Task: estimate the r²SCAN+D3(BJ)-ATM result for epsilon1-Cu3Ge in Pmmn (-1% uniaxial strain along [001]).
Answer: density of states within about 0.2 eV of the Fermi level 0.257 states/eV per atom, energy relative to the unstrained cell 0.320 meV/atom and uniaxial stress, positive in tension -1.086 GPa

Task: estimate the DFT-LDA result for Y2Rh3Si in R-3m.
Answer: density of states within about 0.2 eV of the Fermi level 0.499 states/eV per atom

Q: What does LDA (VWN) give for Mo6Ta in R-3m?
A: The density of states within about 0.2 eV of the Fermi level is 0.517 states/eV per atom.

Q: What does HSEsol give for AlPtZr in P-62m?
A: The density of states within about 0.2 eV of the Fermi level is 0.192 states/eV per atom.

Q: What does r²SCAN-L give for NiCu3 in I4/mmm (on the lattice of Cu3Al)?
A: The density of states within about 0.2 eV of the Fermi level is 0.527 states/eV per atom, the mean Fermi velocity is 4.902 10⁵ m/s and the largest spin moment on one atom is 0.000 μB.

Q: What does optPBE-vdW give for MnCo2AuN in P4/mmm?
A: The density of states within about 0.2 eV of the Fermi level is 0.781 states/eV per atom, the spin polarisation near the Fermi level is -46.02 % and the largest spin moment on one atom is 3.247 μB.

Q: What does HISS give for AgLuZn in P-62m (remark: doubtful)?
A: The density of states within about 0.2 eV of the Fermi level is 0.460 states/eV per atom.

Q: What does r2SCAN meta-GGA give for CoPd3 in P4/mmm (-1% biaxial strain in the (001) plane)?
A: The density of states within about 0.2 eV of the Fermi level is 0.928 states/eV per atom, the spin polarisation near the Fermi level is -59.05 %, the largest spin moment on one atom is 2.227 μB, the energy relative to the unstrained cell is 1.949 meV/atom and the mean in-plane stress, positive in tension is -2.194 GPa.
Experimentally, unstrained CoPd3 (phase not stated) has an ordered moment of 1.92 μB (for Co, neutron diffraction).

Task: estimate the AM05 result for Pt3ZrSi2 in P6/mmm (on the lattice of ZrCo3Si2).
Answer: density of states within about 0.2 eV of the Fermi level 0.367 states/eV per atom

Q: What does rSCAN give for Cd2Au3Si in R-3m (on the lattice of Cd2Ni3Si)?
A: The density of states within about 0.2 eV of the Fermi level is 0.167 states/eV per atom.

Task: estimate the TM result for MgSn2S3 in P-3m1.
Answer: density of states within about 0.2 eV of the Fermi level 0.047 states/eV per atom

Q: What does SG4 give for SnPdSe2 in R-3m?
A: The density of states within about 0.2 eV of the Fermi level is 0.568 states/eV per atom and the mean Fermi velocity is 7.141 10⁵ m/s.